compound; space group; case; method; result
Ta2VC3; Immm, orthorhombic; (001)-oriented surface, 14.0 Å film; PBE; D(E) averaged from about 0.2 eV below to about 0.2 eV above E_F 0.594 states/eV per atom
MnNiP; Pnma, orthorhombic; (010)-oriented surface, 3.4 Å film; PBE; "D(E) averaged from about 0.2 eV below to about 0.2 eV above E_F 0.738 states/eV per atom; spin polarisation near the Fermi level -53.57 %; largest local magnetic moment (spin contribution) 2.977 μB"
AuBiAsBr; R3m, rhombohedral; -; LDA; D(E) averaged from about 0.2 eV below to about 0.2 eV above E_F 0.145 states/eV per atom
MoReS4; Pm, monoclinic; -; rev-vdW-DF2; D(E) averaged from about 0.2 eV below to about 0.2 eV above E_F 0.490 states/eV per atom
Mn2SbPSe6; R3; sheet, 1 layer; r²SCAN+rVV10; "D(E) averaged from about 0.2 eV below to about 0.2 eV above E_F 0.250 states/eV per atom; spin polarisation near the Fermi level 99.44 %; largest local magnetic moment (spin contribution) 3.977 μB"
HfNiGe2; Pmn21; (100) surface, 3.9 Å film; PBE; D(E) averaged from about 0.2 eV below to about 0.2 eV above E_F 0.513 states/eV per atom
NiAs-type chromium monotelluride; -; (10-10)-oriented surface, 14.0 Å film; PBEsol; "D(E) averaged from about 0.2 eV below to about 0.2 eV above E_F 0.680 states/eV per atom; spin polarisation near the Fermi level 41.90 %; largest local magnetic moment (spin contribution) 3.251 μB"
Ti2HgSn; Pmmm, orthorhombic; (110)-oriented surface, 9.7 Å film; r2SCAN; D(E) averaged from about 0.2 eV below to about 0.2 eV above E_F 0.910 states/eV per atom
TiGeSi; Fdd2, orthorhombic; (010)-oriented surface, 8.6 Å film; PBEsol; D(E) averaged from about 0.2 eV below to about 0.2 eV above E_F 0.888 states/eV per atom
LiIn2; P-3m1, trigonal; (0001)-oriented surface, 7.2 Å film; PBE+D3(BJ); D(E) averaged from about 0.2 eV below to about 0.2 eV above E_F 0.417 states/eV per atom
tantalum metal; Im-3m, cubic; (001)-oriented surface, 5.0 Å film; PBEsol; D(E) averaged from about 0.2 eV below to about 0.2 eV above E_F 0.773 states/eV per atom
Ni3Sn-type Ti3In; -; (0001)-oriented surface, 4.7 Å film; PBE; D(E) averaged from about 0.2 eV below to about 0.2 eV above E_F 2.184 states/eV per atom